First-principles data

With AM05, we obtain for Ti8Mo2NiPt intermetallic [I4/mmm, No. 139] (+1.5% (100) biaxial strain) a density of states within about 0.4 eV of the Fermi level of 1.295 states/eV per atom.

Calculations on Y2Ag3Pt3P2 [Fmm2] with WC yield a density of states within about 0.4 eV of the Fermi level of 0.413 states/eV per atom and an energy of mixing from YPt3P and YAg3P in the P4mm structure of 86.45 meV/atom.

Calculations on NiSn2 intermetallic [Fm-3m, No. 225] with optPBE-vdW (remark: doubtful) yield a density of states within about 0.4 eV of the Fermi level of 0.446 states/eV per atom.

With DFT-LDA, we obtain for AlB2-type CaSi2 [P6/mmm] a density of states within about 0.4 eV of the Fermi level of 0.483 states/eV per atom.

With DFT (PBEsol), we obtain for Zr6Cr3IrPt2 [Cmmm] (remark: doubtful: it relaxed to a cell whose proportions differ from the given one's by over 8%) a density of states within about 0.4 eV of the Fermi level of 0.782 states/eV per atom, a spin polarisation near the Fermi level of -25.06 %, a highest zone-centre vibration of the computed cell of 246.3 cm⁻¹, a largest spin moment on one atom of 0.764 μB and an energy of mixing from Zr2CrPt and Zr2CrIr in the P4/mmm structure of -1.755 meV/atom.

With HSE06 hybrid DFT, we obtain for Cu10SnGe [C2/m] a density of states within about 0.4 eV of the Fermi level of 0.220 states/eV per atom and an energy of mixing from Cu5Ge and Cu5Sn in the Cmmm structure of 4.424 meV/atom.

With WC, we obtain for α-Ti [P63/mmc] a density of states within about 0.4 eV of the Fermi level of 1.298 states/eV per atom.

With HISS, we obtain for the hafnium tantalum niobium carbide HfTaNbC2 [C2, No. 5] a density of states within about 0.4 eV of the Fermi level of 0.238 states/eV per atom.

With r2SCAN meta-GGA, we obtain for the calcium aluminum tin germanide Ca2Al3SnGe4 [Cm, No. 8] a density of states within about 0.4 eV of the Fermi level of 0.202 states/eV per atom and a highest zone-centre vibration of the computed cell of 315.9 cm⁻¹.

With r2SCAN meta-GGA, we obtain for Sc3RuLi2 intermetallic [P4/mmm, No. 123] a density of states within about 0.4 eV of the Fermi level of 0.760 states/eV per atom, a spin polarisation near the Fermi level of 17.45 %, a highest zone-centre vibration of the computed cell of 328.7 cm⁻¹ and a largest spin moment on one atom of 0.637 μB.

With rev-vdW-DF2, we obtain for ordered Sr0.5Ca0.5RuSi0.25Ge0.75 [I4mm, No. 107] (+1.6% (001) biaxial strain) a density of states within about 0.4 eV of the Fermi level of 0.415 states/eV per atom.

Calculations on ZrTi2ZnIn2 intermetallic [I4/mmm, No. 139] with r2SCAN meta-GGA yield a density of states within about 0.4 eV of the Fermi level of 0.805 states/eV per atom.

Calculations on V3MoCu4Al4 intermetallic [I4mm, No. 107] with r2SCAN+SOC yield a density of states within about 0.4 eV of the Fermi level of 0.458 states/eV per atom and an energy of mixing from VCuAl and MoCuAl in the P4/nmm structure of -5.237 meV/atom.

With DFT-LDA, we obtain for GeSn2 [P3m1, No. 156] (uniaxially strained by +4.5% along [0001], zero transverse strain) a density of states within about 0.4 eV of the Fermi level of 0.165 states/eV per atom.

With HSE06 hybrid DFT, we obtain for the lutetium tantalum oxide Lu6TaO12 [R-3, No. 148] (remark: doubtful: the average over energy may be far from the value at the Fermi level itself, and can even change the other way) a density of states within about 0.4 eV of the Fermi level of 0.417 states/eV per atom.

With MS-PBEl, we obtain for Ir4Pt intermetallic [I4/m, No. 87] a density of states within about 0.4 eV of the Fermi level of 1.000 states/eV per atom.

With DFT (PBEsol), we obtain for the lanthanum palladium oxide La4Pd3O8 [I4/mmm, No. 139] (-0.8% (001) biaxial strain) a density of states within about 0.4 eV of the Fermi level of 0.154 states/eV per atom, an energy relative to the unstrained cell of 2.438 meV/atom and a mean in-plane stress, positive in tension of -3.376 GPa.

With DFT-LDA, we obtain for Sc2ZrPdPt2 [C2/c] (+2% biaxial strain in the (001) plane) a density of states within about 0.4 eV of the Fermi level of 0.548 states/eV per atom.

With optPBE-vdW, we obtain for ScCdSn [Cmcm] a density of states within about 0.4 eV of the Fermi level of 0.546 states/eV per atom.

With r2SCAN meta-GGA, we obtain for HgSnSeTe [P3m1, No. 156] a density of states within about 0.4 eV of the Fermi level of 0.212 states/eV per atom.

Calculations on V4WCr intermetallic [P4/mmm, No. 123] with DFT (PBEsol) yield a density of states within about 0.4 eV of the Fermi level of 1.185 states/eV per atom and a highest zone-centre vibration of the computed cell of 296.6 cm⁻¹.

With HSE06 hybrid DFT, we obtain for the lutetium nickel oxide Lu3Ni2O6 [I4/mmm, No. 139] a density of states within about 0.4 eV of the Fermi level of 0.142 states/eV per atom.

Calculations on Ru2PtAl3 intermetallic [P2/m, No. 10] with HSE06 hybrid DFT yield a density of states within about 0.4 eV of the Fermi level of 0.187 states/eV per atom.

Calculations on Zr2N [Pnnm] with rSCAN yield a density of states within about 0.4 eV of the Fermi level of 0.469 states/eV per atom.

Calculations on MnAu intermetallic [P4/mmm, No. 123] with optB88-vdW yield a density of states within about 0.4 eV of the Fermi level of 0.658 states/eV per atom and a largest spin moment on one atom of 3.832 μB. Experiment gives it an ordered moment of 4.6 μB (CsCl type, tetragonally distorted at room temperature, for Mn, extrapolated to 0 K).

With HSE06 hybrid DFT, we obtain for Nb3Mo2 intermetallic [Fmmm, No. 69] a density of states within about 0.4 eV of the Fermi level of 0.707 states/eV per atom.

Calculations on the scandium germanide ScGe [P2_1/m, No. 11] with DFT-LDA yield a density of states within about 0.4 eV of the Fermi level of 0.505 states/eV per atom.

Calculations on ScAlRu2 intermetallic [Fm-3m, No. 225] with DFT-LDA yield a density of states within about 0.4 eV of the Fermi level of 0.893 states/eV per atom, a shear modulus (Hill average) of 78.47 GPa, a Young's modulus (Hill average) of 207.7 GPa, a highest zone-centre vibration of the computed cell of 313.8 cm⁻¹, an energy of mixing from ScRu and AlRu in the Pm-3m structure of 26.31 meV/atom and a Poisson's ratio (Hill average) of 0.323.

Calculations on Ag2InSn3 intermetallic [Fmm2, No. 42] with DFT (PBEsol) yield a density of states within about 0.4 eV of the Fermi level of 0.399 states/eV per atom.

Calculations on V3MoS5Se3 [P3m1] with PBEsol+SOC yield a density of states within about 0.4 eV of the Fermi level of 0.411 states/eV per atom, a largest spin moment on one atom of 0.747 μB and a largest orbital moment on one atom, in size of 0.008 μB.

With DFT (PBEsol), we obtain for the molybdenum tin platinum sulfide Mo2Sn2PtS10 [P-3m1, No. 164] a density of states within about 0.4 eV of the Fermi level of 0.275 states/eV per atom and a largest spin moment on one atom of 0.000 μB.

Calculations on the hafnium vanadium oxide HfVO4 [I4_1md, No. 109] with r2SCAN meta-GGA yield a density of states within about 0.4 eV of the Fermi level of 0.244 states/eV per atom, a spin polarisation near the Fermi level of 99.95 %, a highest zone-centre vibration of the computed cell of 809.3 cm⁻¹ and a largest spin moment on one atom of 0.900 μB.